GdNbO4 in C2/c by r2SCAN+rVV10 → largest atomic moment 6.88 μB, magnetisation 0.00 T, lead of parallel spins over the best other order -1 meV per magnetic atom